Calculated properties

With DFT (r2SCAN), we obtain for cubic zirconium aluminum germanide (Zr6AlGe) (No. 210) a density of 6.43 g/cm³, an energy above competing phases of 133 meV/atom, a cohesive energy of 5.53 eV/atom and a states at Fermi level of 0.82 per eV per atom.

Calculations on monoclinic intermetallic CaMg3Zn2Bi4 (No. 12) with r2SCAN+rVV10 yield a density of 6.60 g/cm³, a cohesive energy of 2.45 eV/atom and a states at Fermi level of 0.011 per eV per atom.

Calculations on TiVN2 (P4/nmm) with DFT (r2SCAN) yield a density of 5.69 g/cm³, a cohesive energy of 6.33 eV/atom and a states at Fermi level of 0.444 per eV per atom.

With DFT (r2SCAN), we obtain for rhombohedral intermetallic TaMn2Fe6 (No. 148) a density of 8.94 g/cm³, a cohesive energy of 4.63 eV/atom and a states at Fermi level of 0.63 per eV per atom.

Calculations on tetragonal manganese tungsten oxide (No. 109) with r2SCAN+U yield a density of 7.16 g/cm³ and an energy above competing phases of 95 meV/atom. In the lab, MnWO4 (wolframite, P2/c) shows a density of 7.228 g/cm³ (298 K, X-ray diffraction).

Calculations on Ta3N2 (Pbcn) with DFT (r2SCAN) yield a density of 15.40 g/cm³, an energy above competing phases of 324 meV/atom, a cohesive energy of 7.53 eV/atom and a states at Fermi level of 0.35 per eV per atom.

Calculations on Hf2SiAs3 (P-4m2) with DFT (r2SCAN) yield a density of 9.33 g/cm³, an energy above competing phases of 11 meV/atom, a cohesive energy of 5.13 eV/atom and a states at Fermi level of 0.27 per eV per atom.

With DFT (r2SCAN), we obtain for Mg2B5 (C2/m) a density of 2.41 g/cm³, a cohesive energy of 4.93 eV/atom and a states at Fermi level of 0.248 per eV per atom.

Calculations on monoclinic Ga(CO3)F (No. 14) with DFT (r2SCAN) yield a density of 3.44 g/cm³, an energy above competing phases of 2 meV/atom and a cohesive energy of 5.21 eV/atom.

Calculations on tetragonal manganese gallium silicide (Mn2GaSi) (No. 139) with DFT (r2SCAN) yield a density of 6.58 g/cm³, an energy above competing phases of 100 meV/atom, a cohesive energy of 3.70 eV/atom and a states at Fermi level of 0.49 per eV per atom.

Calculations on tetragonal SnSi2O5 (No. 128) with r2SCAN+rVV10 yield a density of 2.82 g/cm³, an energy above competing phases of 61 meV/atom and a cohesive energy of 6.01 eV/atom.

Calculations on orthorhombic lanthanum hafnium niobium oxide (LaHfNbO5) (No. 36) with DFT (r2SCAN) yield a density of 7.49 g/cm³, an energy above competing phases of 44 meV/atom and a cohesive energy of 7.31 eV/atom.